Computed values

[TPSS] CuPt-ordered GaInSb2: atomic volume = 32.7 A^3/atom